First-principles data

initially bare Si(111), with adatoms and rest atoms (2×2), after adsorbing 2.6 Cl per nm², removal of one surface atom as SiCl2(g), 1.53 nm² cell by HSE06//r2SCAN+rVV10 (remark: not checked against measurements; a rebuilt layer, which a real surface needn't reach; an upper bound) → removal energy at the easiest site found, with any ligands taken from the surface 4.27 eV